Calculated properties

ZrTi2CN2(11-20) (#156), 9.3 Å thick film by PBEsol → surface energy 3.06 J/m2
ordered Hg0.5Zn0.5Se(11-20) (#156), 6.3 Å thick film by LDA (remark: doubtful: it includes the strain energy of another functional's geometry) → surface energy 0.32 J/m2
RuCoSi2 (P4/mmm), (110) surface, 8.1 Å film by PBEsol → surface energy 1.40 J/m2
NiCo(10-10) (#166), 4.9 Å thick film by PET-OMat-S (machine-learned potential) → surface energy 2.41 J/m2
ZnPdTi2(110) (#123), 4.5 Å thick film by PET-OMAD-S (machine-learned potential) → surface energy 1.63 J/m2
ordered Mg0.5Zn0.5O(10-10) (#166), 5.2 Å thick film by PBEsol+D3 (remark: doubtful: it includes the strain energy of another functional's geometry) → surface energy 2.62 J/m2
body-centered cubic molybdenum(001), 6.3 Å thick film by MACE-MPA-0 (machine-learned potential) → surface energy 3.19 J/m2; vs lab value: Mo (bcc, Im-3m): mean surface energy 2.2 J/m²
InSc2Y2N5(100) (#12), 4.7 Å thick film by PET-OMat-S+D3(BJ) (machine-learned potential) → surface energy 3.00 J/m2
antifluorite Be2B (Fm-3m), (111) surface, 15.8 Å film by r2SCAN+D3(BJ) (remark: doubtful: it includes the strain energy of another functional's geometry) → surface energy 2.20 J/m2
Zr2Hf2N3(11-20) (#160), 4.8 Å thick film by PET-MAD-S 1.6 (machine-learned potential) → surface energy 2.50 J/m2
SnAuLi2(110) (#216), 4.6 Å thick film by PET-OMat-S (machine-learned potential) → surface energy 0.58 J/m2
CoAg (R-3m), (11-20) surface, 8.1 Å film by WC (remark: doubtful: it includes the strain energy of another functional's geometry) → surface energy 1.55 J/m2
CoAl4 (R-3m), (10-11) surface, 9.8 Å film by SevenNet-l3i5 (machine-learned potential) → surface energy 0.97 J/m2
Zr2N(100) (#136), 8.1 Å thick film by r2SCAN → surface energy 2.49 J/m2
Sc2InN3(11-20) (#156), 6.9 Å thick film by PBE (remark: doubtful: it includes the strain energy of another functional's geometry) → surface energy 1.55 J/m2
wurtzite GaP (P63mc), (11-20) surface, 3.8 Å film by MACE-MPA-0 (machine-learned potential) → surface energy 0.64 J/m2; vs lab value: GaP (zinc-blende, F-43m): surface energy 1.9 J/m² ((110) face)